According to r2SCAN+rVV10, GaBP2 (P3m1) has a hole mass (harmonic mean over directions) of 0.319 m_e.
At the WC level, zinc blende aluminium phosphide (F-43m, #216) (external pressure of 6 GPa) shows a hole mass (harmonic mean over directions) of 0.359 m_e.
According to PBE, zinc blende gallium(III) phosphide (biaxially strained by +1.5% in the (001) plane) has a hole mass (harmonic mean over directions) of 0.202 m_e. Measurements on unstrained GaP (F-43m) find a hole mass of 0.6 m_e (weighted average).
At the optB86b-vdW level, 2H-tin(IV) sulfide (P-3m1, #164) (biaxially strained by +2% in the (0001) plane) shows a hole mass (harmonic mean over directions) of 0.412 m_e, an energy relative to the unstrained cell of 7.539 meV/atom and a mean in-plane stress, positive in tension of 2.616 GPa.
At the PBE level, antiperovskite IK3O shows a hole mass (harmonic mean over directions) of 1.308 m_e.
At the GLLB-SC level, Ga3BP4 (P-43m) shows a hole mass (harmonic mean over directions) of 0.326 m_e.
At the r²SCAN level, AlAs3Ga2 (I-4m2, #119) shows a hole mass (harmonic mean over directions) of 0.169 m_e.
At the TPSS level, AsB3PSb (Imm2, #44) shows a hole mass (harmonic mean over directions) of 0.238 m_e.
According to r2SCAN+D3(BJ), Al4As3P (I-42m, #121) has a hole mass (harmonic mean over directions) of 0.293 m_e.
According to LAK, AlGaN2 (R-3m, #166) (at the lattice parameters of ScGaN2) (remark: doubtful) has a hole mass (harmonic mean over directions) of 0.784 m_e.
At the r²SCAN level, TiSiC2 (P3m1) (+1.5% uniaxial strain along [11-20]) (remark: doubtful: the k-points may have missed a band edge, or a crossing of bands) shows a hole mass (harmonic mean over directions) of 0.397 m_e.
According to r²SCAN, AsGa3P2 (I-4m2, #119) has a hole mass (harmonic mean over directions) of 0.194 m_e.